Computed values

Calculations on the reaction cyclo[CCH(O)CH2CH2CCHCHCH]* → CCHCHCHCCH2CH2CHO* on Rh(111) with harmonic transition-state theory on r2SCAN+rVV10//rev-vdW-DF2 (remark: the same calculation in rev-vdW-DF2 missed its lab check on barriers; the slab's lower magnetic state isn't used) yield a log10 of the forward rate coefficient in s⁻¹ at 200 °C of 5.8, a log10 of the forward rate coefficient in s⁻¹ at 300 °C of 7.2, a log10 of the forward rate coefficient in s⁻¹ at 400 °C of 8.2 and a base-10 logarithm of the reverse reaction rate constant in s⁻¹ at 300 °C of 5.0.

Calculations on SiGe (F-43m) at a substitutional B doping level of 7.3×10²⁰ cm⁻³ (Ge-site dopant fraction x = 3.12%) (ordered alloy, periodic array of neutral dopants, at the undoped r2SCAN lattice, no spin-orbit coupling) with HSE06 on r2SCAN geometries (remark: this method missed its lab check) yield a calculated ΔEg (undoped host, same hole density, jellium background) of -0.006 eV, a m*h,opt of the undoped host at matched carrier density with jellium compensation of 0.321 m_e and an unscreened plasma frequency ħω_p (undoped host, same hole density, compensating jellium) of 1.77 eV.

With HSE06 (partly with r2SCAN force constants) + T-matrix and Boltzmann transport, we obtain for a Ni-on-In substitution (NiIn) in cubic In₂O₃ (S6-symmetric In site, charge +1, no free-carrier scattering, 1e20 defects/cm³) (remark: the same calculation in r2SCAN missed its lab check on dopants that give free carriers; the defect's scattering is probably a little low; the change in the bonds probably reaches beyond the atoms calculated) an average rate of phonon scattering by defects at 0.5 THz of 0.021 ns⁻¹, an average rate of phonon scattering by defects at 1 THz of 0.28 ns⁻¹, an average rate of phonon scattering by defects at 1.5 THz of 1.2 ns⁻¹, an average rate of phonon scattering by defects at 2 THz of 3.7 ns⁻¹, an average rate of phonon scattering by defects at 3 THz of 28 ns⁻¹ and an average rate of phonon scattering by defects at 4 THz of 48 ns⁻¹.

Calculations on the elementary step *SiH₂F₂ → *SiH₂F + *F on the Si/Ti-terminated (131) facet of TiSi₂ (C54 structure, a < b < c) with rev-vdW-DF2 yield a d(Si–F) at the transition state for the bond being cleaved of 2.27 Å, an imaginary frequency of the transition state (magnitude, rigid slab) of 142 1/cm, a net QTAIM charge on the adsorbate in the transition state of -0.95 e and a ZPE correction to the forward barrier of -0.04 eV.

Calculations on a Mn-on-Si substitution (MnSi) in NiSi (Pnma, no. 62) with r2SCAN + defect scattering theory (remark: not checked against measurements) yield a Δρ0,avg/c in the dilute limit of 8.25 μΩ cm per at.%, a Δρ0,a/c in the dilute limit of 6.15 μΩ cm per at.%, a residual resistivity increase per at.% of defects along [010], dilute limit of 9.74 μΩ cm per at.% and a c-axis residual resistivity per atomic percent in the dilute limit of 8.87 μΩ cm per at.%.

Calculations on the aqueous-phase oxidation of Si(SiH₃)₂F-SiH₃ (a model cluster for silicon) by HO₂⁻ at the Si-Si bond (3 further explicit waters, etchant at 1 mol/L, multistep oxidation) with ωB97M-V/SMD//B3LYP-D4 (remark: this method missed its lab check; the change with temperature is unreliable; rough, as its top isn't a saddle) yield an overall free-energy barrier ΔG‡ (80 °C, largest climb from the reactants or any earlier minimum, even an off-pathway one) of 29.9 kJ/mol and a log10 of the Eyring rate constant per bond (s⁻¹) at 80 °C and 1 M etchant of 8.4.

With r²SCAN, we obtain for Mn substituting for Al at the Σ3 (111)[1-10] symmetric tilt grain boundary in CsCl-type IrAl (substituting on the most compressed Al site, one solute atom per 0.62 nm²) (remark: not checked against measurements) a segregation energy relative to a substitutional site in bulk IrAl (negative = favorable segregation) of 0.38 eV.

Calculations on the gas-phase ion-pair formation e⁻ + Ga(NMe3) → Ga⁻ + NMe3⁺ + e⁻ with CCSD(T)//ωB97X-D3(BJ) (remark: not checked against measurements; an atom's spin-orbit lowering may be too small) yield a thermodynamic energy threshold E_thr at 0 K of 8.07 eV.

With rev-vdW-DF2, we obtain for N/TiSi(210) (atomic adlayer, Si-terminated substrate, b < c < a) (0.97 nm² cell) a Φ(θ = 1.0 nm⁻²) of 4.75 eV, an average net Bader charge on each adsorbate at 1.0 nm^-2 of -1.70 e, a Φ(θ = 4.1 nm⁻²) of 5.11 eV, an average net Bader charge on each adsorbate at 4.1 nm^-2 of -1.69 e, a Φ(θ = 6.2 nm⁻²) of 5.32 eV and an average net Bader charge on each adsorbate at 6.2 nm^-2 of -1.71 e.

Calculations on [Ce(C₂H₄NO₂)(OH)(H₂O)₅]⁺(aq) (distorted dodecahedral, doublet, ligand bound by 1 amine N and 1 carboxyl O; ligand, in any protonation state: glycinate) with ωB97M-V/SMD//B3LYP-D4 with no outer waters yield a Wiberg bond order of the Ce–O(carboxyl) bond of 0.41, a Wiberg bond index between Ce and the amine N of the ligand of 0.31, a WBO(Ce–OH) of 0.80, a minimum cerium–water Wiberg bond index of 0.23 and a maximum Ce–OH₂ Wiberg bond index of 0.28.

With rev-vdW-DF2 on r2SCAN+rVV10 geometries, we obtain for single Ti atom on a freestanding h-BN sheet, one layer thick, with one N atom removed (remark: the same calculation in r2SCAN+rVV10 missed its lab check) a transition-state energy relative to the isolated atom, for passage through the sheet of -1.37 eV and an energy change from an adatom on the pristine sheet to the transition state for crossing the sheet of -0.46 eV.

With r2SCAN+rVV10, we obtain for HF/H(1 ML, fcc)/Co(0001) (coverage 1.19 per nm², intact) (remark: not checked against measurements) a ΔE_ads (negative means binding) of -0.15 eV.

Calculations on a pair of neutral F and Sr atoms in vacuum (lowest electronic state found, positive if the Sr end is positive) with scalar-relativistic r2SCAN yield a dipole moment at a separation of 1.6 Å of 0.40 D and a dipole moment at a separation of 1.8 Å of 1.64 D.

Calculations on (2,4-dimethylpentadienyl)(ethylcyclopentadienyl)ruthenium adsorbed on a full inhibitor layer of acetic acid (bound by AcOH + NH2* → C2H3O2* + NH3; 4.3 per nm²), less one molecule per cell, on amorphous Si3N4 with 4.3 NH2 and 4.3 NH per nm² (1.16 nm² cell) with ωB97M-V//r2SCAN+rVV10 (remark: not checked against measurements; one patch of a glass that a learned potential made; the slab has a lower form) yield a molecular ΔE_ads (negative for binding) of -1.16 eV.

Calculations on the reaction O-[C3H9Si]* + Ru(acac)2(CO)2 → O-Ru(acac)(CO)2* + [C3H9Si]acac (Ru(acac)2(CO)2 = bis(acetylacetonato)dicarbonylruthenium) at a full inhibitor layer of (dimethylamino)trimethylsilane (bound by SiMe3(NMe2) + H* → SiC3H9* + C2H7N; 2.8 per nm²), less one molecule per cell, on OH-terminated amorphous SiO₂ (4.1 OH nm⁻²) (1.45 nm² cell, gas at 10 Pa) with transition-state theory on rev-vdW-DF2//r2SCAN+rVV10 (remark: not checked against measurements; a higher saddle may lie on the way; crowded by its periodic images; one patch of a glass that a learned potential made; the slab has a lower form; with estimated vibrations) yield a log10 of the rate constant from the adsorbed state in s⁻¹ at 250 °C of -19.1.

Calculations on SF₆ on an a-HfO₂ surface with an OH density of 6.7 nm⁻² (coverage 0.84 per nm², intact) with r2SCAN+rVV10 (remark: one small patch, and a learned potential made the glass) yield a Bader charge on the adsorbate (net, positive for electron loss) of -0.05 e and a vacuum level shift ΔE_vac due to adsorption of -0.06 eV.

With r2SCAN-D4//ωB97X-D3(BJ), we obtain for gaseous TiCp(OH) (name: (cyclopentadienyl)(hydroxo)titanium) (remark: not checked against measurements) an IP_vert of 6.21 eV and an adiabatic ionization energy of 6.10 eV.

With ωB97X-D3(BJ), we obtain for the transition state of the gas-phase protolysis Pt(MeCp)(CH3)3 + HCl → Pt(CH3)3Cl + MeCpH (singlet path; MeCpH: 1-methylcyclopentadiene) a forming H–C bond length of 1.87 Å and a Mayer bond order of the forming H-C bond of 0.10.

With PBEsol, we obtain for t-phase ZrO₂ (P42/nmc) with 6.25% Mn (cation-site basis) and 3.12% compensating O vacancies (O-site basis) (stress-free, one quasi-random Zr30Mn2O62 cell) (remark: not checked against measurements) a shortest cell edge in the pseudocubic setting of 5.072 Å, an intermediate pseudocubic lattice constant of 5.074 Å and a largest pseudocubic lattice parameter of 5.153 Å.

Calculations on an O vacancy near the interface of amorphous SiO2 on amorphous InGaZnO4 (model 2) (0.5 Å into the amorphous InGaZnO4 from interface 1, total charge +2, reaction: H in the O vacancy + H on a nearby anion → the vacancy + H2) with HSE06 (remark: one path at one site in one model; an end point may not be fully relaxed; the reactants have a lower arrangement; not checked against measurements) yield an activation energy of the forward reaction of 1.06 eV and a reaction energy, ΔE of 0.30 eV.

With r2SCAN with HSE06 band edges, we obtain for a Ru-on-Al substitution (RuAl) in alpha-AlF₃ (R-3c, no. 167) a zero-phonon line for electron capture in charge state +1 of 6.55 eV, a lattice reorganization energy λ (e⁻ capture, initial q = +1) of 1.33 eV, a mean phonon energy Eph for capture of an electron by the +1 charge state of 86 meV, a lower-bound Huang-Rhys factor for capture of an electron by the defect with charge +1 of 15.5, a classical electron capture barrier ΔEb (initial charge +1) of 5.13 eV and a photoluminescence linewidth at 300 K for recombination of a conduction-band electron with the defect in charge state +1 of 0.82 eV.

Calculations on aniline adsorbed on hydroxylated monoclinic ZrO₂(-111) facet bearing 4.5 bridging OH groups per square nanometer (1.33 nm² cell) with r2SCAN+rVV10 (remark: includes a rearrangement of the surface) yield a shortest distance from the molecule's N to the surface's Zr of 2.45 Å, a shortest distance from the molecule's H to the surface's O of 1.93 Å and a net QTAIM (Bader) charge of the adsorbed species of 0.06 e.

With transition-state theory on optB88-vdW//r2SCAN+rVV10, we obtain for HfCl4 adsorbed on a full inhibitor layer of pyridine (bound by pyridine → C5H4N* + ½ H2; 4.5 per nm²), less one molecule per cell, on clean TiN (100) facet (1.78 nm² cell, gas at 10 Pa) (remark: not checked against measurements; with estimated vibrations) a log10(equilibrium coverage) of the molecularly adsorbed species at 250 °C, as a fraction of sites and with reactions neglected of -5.0.

Calculations on the gas-phase reaction C2H4 → C2H2 + H2 with ωB97M-V//PBE0-D3(BJ) in PySCF (remark: not checked against measurements) yield a molar enthalpy of reaction at 298 K of 185.4 kJ/mol.

With r²SCAN, we obtain for 4.5×10²⁰ cm⁻³ N-doped SiC (polytype 3C, F-43m, C-site dopant fraction 0.926%) (periodic array of neutral dopants, at the undoped r2SCAN lattice, site symmetry -43m) (remark: not checked against measurements) a mean N nearest-neighbour bond length of 1.911 Å, an off-centre displacement of nitrogen of 0.00 Å and a ⟨dNN⟩ of the replaced atom in the pure host of 1.887 Å.

Calculations on Mg on Ti's site at the I2 stacking fault on (0001) in Ti (P63/mmc) with r²SCAN (remark: this method missed its lab check; this method probably overstates the magnetism) yield a Δγ per 1% of sites (dilute random solution estimate) of -14.0 mJ/m².

With r2SCAN on r2SCAN+rVV10 geometries, we obtain for an F atom (bonded to C, and to Mo of the surface; F-C 1.45 Å, F-surface Mo 2.34 Å; one of 2 alike) of intact adsorbed hexafluorobutadiene on bare Mo(110) (coverage 0.89 per nm²) (remark: at best metastable, as a reacted form is lower) a ground-state Bader charge of F of -0.65 e, a F Bader charge (core-hole state, incl. hole charge) of 0.00 e, an increase in the adsorbate's Bader electron population with the core hole (an overestimate of the charge transfer) of 0.62 and a max–min spread in initial-state F 1s chemical shifts among like atoms of 0.27 eV.

With ωB97M-V//ωB97X-D3(BJ), we obtain for the removal of one chlorine atom from an isolated AuCl(N₂) molecule to leave Au(N₂) (remark: not checked against measurements; a ligand is only loosely held, with no true bond) a 0 K bond dissociation energy of 4.04 eV.

With r2SCAN with HSE06 band edges, we obtain for a P-on-O substitution (PO) in tetragonal PbTiO₃ (P4mm, no. 99) (on the 1b site with 1 Ti neighbours at a mean 1.76 Å, in the growth that favours it most, with chemical potentials relative to the elements of -2.64 eV for P and -2.69 eV for O) (remark: an unsure finite-size correction; not checked against measurements) a formation energy at the VBM for charge state +5 of -2.04 eV.

With r2SCAN+rVV10, we obtain for a lone Ir ad-atom on Cu(100) a distance to the closest Cu atom at the energetically most favorable site of 2.39 Å, a vertical adatom height in the most favourable adsorption site, referenced to the clean surface's outermost atom of 1.55 Å, a net Bader charge at the lowest-energy adsorption site of -0.51 e and a Hirshfeld spin moment (absolute value) of the adsorbed atom at its global-minimum adsorption site of 0.55 μB.

With r²SCAN, we obtain for interstitial Zr (Zrᵢ) diffusion in wurtzite GaN (path: the lowest for long-range travel within one plane, charge +2) (remark: a doubtful electronic state; not checked against measurements) a migration energy of 1.68 eV.

Calculations on a Ni-on-W substitution (NiW) in 2H-WS₂ with G₀W₀@r2SCAN + r2SCAN+rVV10 relaxation energies (remark: less sure for a partly filled d or f shell; a charge may not be stable; a lower state may be missing; a doubtful quasiparticle; not converged with the cell's size; not checked against measurements) yield a (−2/−1) thermodynamic transition level above the valence band edge of 1.51 eV.